Computed values

With PBE0-D3(BJ), we obtain for gaseous ZrBr(OMe)3 a Zr-Br bond distance, center to ligand of 2.550 Å, a Zr-O bond distance, center to ligand of 1.904 Å, an intrinsic atomic orbital charge on the central Zr of 1.51 e and a net Bader charge on the Zr center of 2.56 e.